{"compound": "the reaction SiCl2N(CH3)2* → N(CH3)2* + SiCl2* on Si-terminated MnP-type RhSi(011) (axes b < a < c)", "method": "rev-vdW-DF2", "remark": "this method missed its lab check", "intrinsic activation energy of the surface step, from the adsorbed reactant [eV]": 0.41}
{"compound": "second transition state in the aqueous cleavage of the Si-N bond of Si(OH)3-NHSiH3 (a cluster model of silicon nitride) by two HF", "system": "3 further explicit waters, etchant at 1 mol/L, its parts already together, associative path; at this point: Si-N breaks", "method": "ωB97M-V/SMD//B3LYP-D4", "Si-N Wiberg bond order (bond to the leaving group)": 0.14, "IAO atomic charge at the Si centre [e]": 1.96, "IAO charge q(N) of the leaving atom [e]": -1.00}
{"compound": "polar orthorhombic ZrO2 (space group Pca2_1) with 6.25% of the cations replaced by Al and 3.12% of the anions replaced by F", "system": "fully relaxed, one Zr30Al2O62F2 special quasirandom structure (SQS), single-domain, x_1 along the long axis and x_3 along P, with P referenced to fluorite", "method": "r²SCAN+rVV10", "e33 (clamped-ion) [C/m2]": 0.59, "internal-strain term of e33 [C/m2]": -2.35, "clamped-ion elastic constant C33 [GPa]": 430}
{"compound": "a-InGaZnO4 (cooling rate 3 K/ps)", "system": "O atom (bonded to 2 In and 1 Ga; to 2 In and 2 Ga without the defect; 2.62 Å from the defect) at an O vacancy (charge 0; the missing O was bonded to 3 Ga; nearest metals Ga at 1.7 Å, Ga at 1.9 Å, Ga at 2.4 Å, Ga at 2.8 Å and Zn at 3.3 Å)", "method": "HSE06 on r²SCAN geometries", "remark": "such values missed their lab check; a learned potential made the glass", "C_Q(¹⁷O) [MHz]": 3.82}
{"compound": "bare W(110)", "system": "bis(ethylbenzene)molybdenum adsorbed on a full inhibitor layer of aniline (bound by aniline → C6H6N* + ½ H2; 2.0 per nm²), 1.48 nm² cell", "method": "rev-vdW-DF2//r²SCAN+rVV10", "remark": "not checked against measurements; a structure isn't fully relaxed", "adsorption energy for molecular (undissociated) adsorption, negative if favorable [eV]": -1.01}
{"compound": "water attack on the SiN_x model cluster Si(NH2)3-NHSiH3 in the aqueous phase with rupture of the Si–N bond", "system": "neat H₂O, associative path, 3 added explicit H₂O", "method": "ωB97M-V/C-PCM//B3LYP-D4", "remark": "this method missed its lab check", "ΔG of the reactant complex vs. separated reactants (25 °C) [kJ/mol]": 23.4, "Gibbs free energy change at 25 °C from the separated reactants to transition state 1 (Si-O bond-forming step) [kJ/mol]": 80.5, "ΔG for forming the first intermediate, an adduct, from the separate reactants at 25 °C [kJ/mol]": 5.2, "G(TS2) − G(separated reactants) for H transfer at 25 °C [kJ/mol]": 50.6, "Gibbs energy ΔG of the 2nd intermediate (addition complex) relative to the infinitely separated reactants at 25 °C [kJ/mol]": 42.6, "Gibbs energy of the third reaction intermediate (adduct) minus the summed Gibbs energies of the individual reactants at 25 °C [kJ/mol]": 31.7}
{"compound": "the gas-phase reaction As(NMe2)3 → As(NMe2)2 + NMe2", "method": "a collision-limit estimate on PBE0-D3(BJ)", "remark": "not checked against measurements", "upper-limit estimate of log10(k_∞ / s⁻¹) at T = 200 °C": -4.4, "upper-limit estimate of log10(k_∞ / s⁻¹) at T = 300 °C": -0.1, "upper-limit estimate of log10(k_∞ / s⁻¹) at T = 400 °C": 2.9}
{"compound": "amorphous In-Ga-Zn oxide (In:Ga:Zn = 1:2:1)", "system": "O atom (of a hydroxyl; neighbours Ga at 1.89 Å (which has 4 O), Ga at 2.19 Å (5 O); H at 0.999 Å; 1.0 Å from the defect) at an O vacancy holding two H (charge +2; as one H on metal and a hydroxyl; the missing O was bonded to 1 In, 2 Ga and 1 Zn; nearest metals Ga at 1.7 Å, Ga at 2.2 Å, In at 2.4 Å, Zn at 2.5 Å and Zn at 3.6 Å)", "method": "r2SCAN meta-GGA", "remark": "not checked against measurements; a learned potential made the glass; without the cell's charged background, about 0.2 eV higher per unit of positive charge; with the core hole its sign may differ", "initial-state chemical shift of the O 1s binding energy from its mean in the defect-free film [eV]": 0.44, "defect-induced initial-state shift in the O 1s binding energy of the same atom [eV]": 0.67}
{"compound": "NbCoSi", "space_group": "No. 62", "system": "r2SCAN-optimized geometry with lattice parameters b < a < c", "method": "HSE06 hybrid DFT", "Fermi velocity averaged over the Fermi surface [×10⁵ m/s]": 3.47}
{"compound": "In-Ga-Zn oxide (amorphous, 2:2:1 metal atomic ratio)", "system": "28 Ga atoms, undefected host, quenched structure no. 1", "method": "r2SCAN meta-GGA", "remark": "not checked against measurements; a learned potential made the glass", "standard deviation of the initial-state Ga 1s core-level shift across atoms [eV]": 0.23, "most negative Ga 1s core-level binding-energy shift from the average (initial-state approximation) [eV]": -0.53, "maximum ΔE_B(Ga 1s) (initial-state, relative to the atoms' mean) [eV]": 0.46}
{"compound": "gaseous Ta(OH)3", "system": "name: trihydroxotantalum", "method": "ωB97X-D3(BJ)", "Hirshfeld charge on Ta [e]": 0.42, "Hirshfeld group charge of each hydroxido ligand [e]": -0.14}
{"compound": "bare Ru(0001) surface", "system": "reaction [C2H3O2]* + Ta(NMe2)5 → NMe2* + [C2H3O2]Ta(NMe2)4* (Ta(NMe2)5 = pentakis(dimethylamido)tantalum) at a full inhibitor layer of acetic acid (bound by AcOH → C2H3O2* + ½ H2; 7.6 per nm²), less one molecule per cell,, 1.57 nm² supercell, gas pressure 10 Pa", "method": "transition-state theory on r²SCAN+rVV10", "remark": "not checked against measurements; from a constrained structure, not a true saddle; the final products' energy is unknown; with estimated vibrations", "log10 of the net rate per site in s⁻¹ at 150 °C, for this reaction in the absence of competing ones": -36.4, "log10 of the net rate per site in s⁻¹ at 250 °C, for this reaction in the absence of competing ones": -30.8, "log10 of the net rate per site in s⁻¹ at 350 °C, for this reaction in the absence of competing ones": -26.9}